substrate-free ZrO₂ film with a thickness of 12 cation layers, cut parallel to the (101) plane of the polar Pca21 crystal, polarized along c, with OH⁻ and H⁺ bound to the positive and negative surfaces respectively, each at a coverage of 1 per 37 Å² by r2SCAN+rVV10 (remark: not checked against measurements; rough, as the bare film leaves this phase) → energy change from the bare film (per pair of charges put on the faces, taking up H2O, negative if favorable) -2.363 eV